{"formula": "Ga₄SeS₃", "sg": "Cm, #8", "xc": "rVV10", "hole effective mass mh* harmonically averaged over directions [mₑ]": 0.288, "G_Hill [GPa]": 19.98, "Young's modulus E in the Hill approximation [GPa]": 50.12, "highest zone-center phonon frequency of the computed cell [1/cm]": 333.3, "mixing energy relative to GaSe and GaS in the R3m structure [meV per atom]": 5.508, "Poisson's ratio (Hill)": 0.255}
{"formula": "Ag₃Sn intermetallic", "sg": "Imm2, #44", "case": "(100) surface plane, 7.8 Å thick", "xc": "HSE06", "WF [eV]": 4.0}
{"formula": "barium gold zinc silicide BaAuZn₂Si", "sg": "I4mm, #107", "case": "Al on the Zn site, sublattice concentration 1/10", "xc": "optB88-vdW", "remark": "doubtful: it includes the strain energy of another functional's geometry", "substitutional energy [eV]": -0.3}
{"formula": "vanadium tin germanide V₆SnGe", "sg": "Pm-3, #200", "case": "Zn on the Ge site, sublattice concentration 1/4", "xc": "HISS", "D(E) averaged from about 0.4 eV below to about 0.4 eV above EF [states/eV per atom]": 0.690}